DFT results

[PET-OMAD-S (machine-learned potential)] β-lithium antimonide: incompressibility = 33 GPa
[DFT-PBE] beta-tin silicon (remark: without LO-TO splitting): ω_max(Γ) = 332 1/cm [measured: Si (Fd-3m): highest zone-centre phonon = 523 cm⁻¹ (298 K, Raman scattering)]
[MACE-MPA-0 (machine-learned potential)] Sc2AuGaGe2 (Pmm2): ΔH_f = -0.5 eV/atom
[DFT-PBEsol] cubic Li2AuGe (F-43m), fixed Li2AuSn cell (remark: without LO-TO splitting): ω_max(Γ) = 325 1/cm
[HSE06+D3(BJ)] CsVBr3 (P63/mmc), +4.5% biaxial strain in the (10-10) plane, other dimensions held (remark: not the ground state): calculated VBM–CBM gap = 3.5 eV
[r2SCAN+D3(BJ)] trigonal WZrS3Se (P3m1), -1.2% biaxial strain parallel to (0001): cell length a = 3.352 Å, lattice parameter c = 12.50 Å, crystallographic density D_x = 6.146 g/cm^3, average nearest-neighbor distance ⟨d_NN⟩ = 2.499 Å, minimum first-shell coordination distance d_min of Se = 2.550 Å, longest center-to-vertex distance in the Se coordination polyhedron = 2.550 Å
[rSCAN] gallium arsenide: incompressibility = 74 GPa [measured: bulk modulus = 75 GPa (cubic)]
[DFT-PBE] rhombohedral V2CO (R-3m), pressurized to 6 GPa: total DOS at the Fermi energy = 0.499 states/eV per atom, Fermi-surface average of v_F = 4.358 10⁵ m/s
[PET-OMAD-S (machine-learned potential)] trigonal Si2CGe (P3m1), +3% biaxial strain parallel to (0001): E(ε) − E(0) = 16.16 meV per atom, mean in-plane stress (negative in compression) = 5.696 GPa
[DFT-PBE] monoclinic copper pyrovanadate (C2/m), [100]–[010] shear strain: +2.25%: average nearest-neighbor distance ⟨d_NN⟩ = 1.749 Å, minimum first-shell coordination distance d_min of V = 1.684 Å, longest center-to-vertex distance in the V coordination polyhedron = 1.786 Å
[optB88-vdW] rutile SnO2 (P42/mnm): frequency of the lowest Γ-point optical mode (negative values denote imaginary frequencies) = -46.08 1/cm
[DFT (LDA)] cubic potassium sulfide (Fm-3m): static ε_r = 6